tetragonal Ir$_{2}$Mo$_{5}$Ti (P$\bar{4}$m2) by DFT-r2SCAN -> V/N 15 Å3/atom
AgAlSnSe4 (I-4) by PET-OMAD-S (machine-learned potential) -> V/N 26 Å3/atom
tetragonal Al$_{4}$LuNb$_{2}$ (I4/mmm) by optB88-vdW -> V/N 18 Å3/atom
Co2Ge (Pnma), +0.8% uniaxial strain along [010] by PET-OMat-S (machine-learned potential) -> V/N 12 Å3/atom
orthorhombic GaHgMgTi (Pmmm) by vdW-DF-C09 -> V/N 17 Å3/atom
cubic F$_{6}$Fr$_{2}$Ni (Fm$\bar{3}$m), +1.5% biaxial strain in the (001) plane by PET-MAD-S 1.6 (machine-learned potential) -> V/N 20 Å3/atom
hexagonal Fe$_{3}$GeU$_{2}$ (P6$_{3}$/mmc) by MACE-MPA-0 (machine-learned potential) -> V/N 15 Å3/atom
rhombohedral GaMn$_{3}$Se$_{8}$V (R3m), +0.5% biaxial strain in the (0001) plane by DFT-PBEsol (remark: doubtful) -> V/N 19 Å3/atom